Formula; Symmetry; System; Method; Remark; Result
Pt18Ge11As; Amm2; -; BEEF-vdW; -; density of states within about 0.4 eV of the Fermi level 0.391 states/eV per atom
Ag4GeSb3Te8; R-3m; P dopant on a Te site (next to 3 Ag and 3 Sb), on 1 of 16 sublattice sites; r2SCAN meta-GGA; -; density of states within about 0.4 eV of the Fermi level 0.291 states/eV per atom
Ti2Zr2MoC5; R3m; neutral Zr-on-Mo antisite defect, 40 atoms/cell; HSE06 hybrid DFT; -; density of states within about 0.4 eV of the Fermi level 0.173 states/eV per atom
Sc2Rh5P2; P4/mmm; neutral Sc-on-P antisite defect, 36 atoms/cell; rVV10; -; density of states within about 0.4 eV of the Fermi level 0.538 states/eV per atom
NbRhNi2; Pmmn; Ru dopant on a Rh site, on 1 of 8 sublattice sites; r2SCAN+rVV10; -; density of states within about 0.4 eV of the Fermi level 0.642 states/eV per atom
Ta2TiNi3Al18; C2; -; r2SCAN meta-GGA; -; "density of states within about 0.4 eV of the Fermi level 0.344 states/eV per atom; energy of mixing from TiNiAl6 and TaNiAl6 in the C2 structure 1.115 meV/atom"
Sr2Pd4SnSb3; P-4m2; neutral Sb vacancy (5-fold site), 30-atom cell; r2SCAN+D3(BJ)-ATM; -; density of states within about 0.4 eV of the Fermi level 0.437 states/eV per atom
ZrTi2SnS8; P2/m; Ga dopant on a Sn site, on 1 of 4 sublattice sites; rVV10; -; density of states within about 0.4 eV of the Fermi level 0.240 states/eV per atom
MoAl12; Im-3; Nb substituting for Mo, 1 in 4; DFT (PBEsol); doubtful; density of states within about 0.4 eV of the Fermi level 0.368 states/eV per atom
Rh5Co8Ni3; P3m1; -; r2SCAN meta-GGA; -; "density of states within about 0.4 eV of the Fermi level 0.937 states/eV per atom; spin polarisation near the Fermi level -42.41 %; largest spin moment on one atom 2.074 μB"
La8As5P; I-4; K substituting for La (9-fold site), 1 in 16; HISS; -; density of states within about 0.4 eV of the Fermi level 0.650 states/eV per atom
Ta6WMo5; Immm; Sc dopant on a Ta site (next to 7 Mo and 1 W), 16.7% Sc-doped; HSE06 hybrid DFT; -; density of states within about 0.4 eV of the Fermi level 0.798 states/eV per atom
TiCoSi; P4/nmm; -; DFT-LDA; doubtful: the average over energy may be far from the value at the Fermi level itself, and can even change the other way; density of states within about 0.4 eV of the Fermi level 0.758 states/eV per atom
Ni3Bi2Se2; C2/m; neutral Se-on-Bi antisite (site 1 of 2), 28-atom cell; r2SCAN+rVV10; -; density of states within about 0.4 eV of the Fermi level 0.379 states/eV per atom
Nb2RuPd5; Pbam; neutral N in an interstitial position, 32 atoms/cell; OFR2; -; density of states within about 0.4 eV of the Fermi level 0.538 states/eV per atom
La3ScZn4; P4/mmm; neutral Zn vacancy (5-fold site), 32-atom cell; HISS; -; density of states within about 0.4 eV of the Fermi level 0.748 states/eV per atom
Sr2IrPt3Ge4; C222; Ba dopant on a Sr site, on 1 of 6 sublattice sites; r2SCAN meta-GGA; -; density of states within about 0.4 eV of the Fermi level 0.444 states/eV per atom
YFe2GeP; I4mm; neutral Fe-on-P antisite defect, 25 atoms/cell; SCAN+rVV10; doubtful: the cells may be in different spin or electronic states, so their differences needn't come from the stated change; density of states within about 0.4 eV of the Fermi level 0.725 states/eV per atom
LiYbCu2P2; P-3m1; -; DFT (PBEsol); -; density of states within about 0.4 eV of the Fermi level 1.859 states/eV per atom
LiSr2Fe2N3; C2/c; -; r2SCAN meta-GGA; -; "density of states within about 0.4 eV of the Fermi level 0.048 states/eV per atom; largest spin moment on one atom 2.555 μB"
Hf4AuSnN2; P-6m2; -; HSE12; -; density of states within about 0.4 eV of the Fermi level 0.260 states/eV per atom
Y5Si3; Fmmm; Ga dopant on a Si site (10-fold site), on 1 of 12 sublattice sites; HISS; -; density of states within about 0.4 eV of the Fermi level 0.673 states/eV per atom
Pt6ZnSb; P4/mmm; -; HSE06 hybrid DFT; -; density of states within about 0.4 eV of the Fermi level 0.392 states/eV per atom
Fe3Si; Fm-3m; Ni dopant on a Si site, on 1 of 8 sublattice sites; r2SCAN meta-GGA; -; "density of states within about 0.4 eV of the Fermi level 0.775 states/eV per atom; spin polarisation near the Fermi level -47.98 %; net spin moment of the cell 55.86 μB; largest spin moment on one atom 2.646 μB"